First-principles data

monoclinic Tl2ZnI4 (P21), neutral zinc vacancy defect (Vac_Zn), supercell size: 28 atoms, reference: pure elements by PET-MAD-S 1.6 (machine-learned potential) => formation energy 3.26 eV
hexagonal Cr4GeC2P (P-6m2), selenium incorporated on the phosphorus sublattice (Se_P), 1 of 4 replaced by PBEsol (remark: doubtful) => substitution energy 0.99 eV
SrAgCrTe3 (P21/m), (001) surface, 9.4 Å film by r2SCAN+rVV10 => largest spin moment on one atom 3.556 μB
hexagonal Ti3Co2Cu3 (10-10) surface (P-62m), 11.2 Å thick film by EAM (force field) => surface energy 1.69 J/m²
Zr4GaC2P (P-6m2) by PBEsol => formation energy -0.98 eV per atom
tetragonal TaWSi4 (101) surface (P4/mmm), 12.0 Å thick film by LDA (remark: doubtful: it includes the strain energy of another functional's geometry) => surface energy 2.49 J/m²
AlB2-type NbB2 by r2SCAN+SOC => density of states within about 0.4 eV of the Fermi level 0.330 states/eV per atom
MgTa2Pd9 (P4/mmm), neutral Ta-on-Pd antisite (site 3 of 4), 24-atom cell by HSE06 => density of states within about 0.4 eV of the Fermi level 0.269 states/eV per atom
hcp Ru (P63/mmc), substitutional zinc atom (Zn_Ru), 1 of 36 replaced by HSE06 => density of states within about 0.4 eV of the Fermi level 0.627 states/eV per atom
monoclinic ordered Hf0.75Zr0.25SSe (P2/m) by HSE06+D3(BJ) => calculated widest gap near the Fermi level 1.159 eV, calculated gap between filled and empty levels 1.159 eV
hexagonal Y3Pd2Sn3 (10-10) surface (P-62m), 19.6 Å thick film by r2SCAN (remark: doubtful) => density of states within about 0.2 eV of the Fermi level 0.569 states/eV per atom
monoclinic Cu2HfSe3 (P21/m) by PET-OMat-S+D3(BJ) (machine-learned potential) => shear modulus (Hill average) 23.10 GPa, Young's modulus (Hill average) 58.63 GPa, Poisson's ratio (Hill average) 0.269
monoclinic WAl3 (C2/m), neutral aluminum vacancy defect (Vac_Al) (site 1 of 6), 32-atom simulation cell, W-rich chemical potentials by HSE06 (remark: doubtful: it includes the strain energy of another functional's geometry) => formation energy 2.45 eV
monoclinic ordered WS1.5Te0.5 (C2/m), nanosheet, 3-layer by rVV10 (remark: doubtful) => electron affinity 4.62 eV
monoclinic TiGeO4 (110) surface (C2/m), 10.5 Å thick film by HSE06 => calculated smallest direct gap 4.498 eV
tetragonal ordered In0.2Ga0.8As0.4Sb0.6 (100) surface (I-4m2), 4.3 Å thick film by HISS => electron affinity 3.89 eV